Within r2SCAN, ScAgSbS$_{4}$ (Imma, no. 74) is found to have a volume of 22.7 Å³ per atom.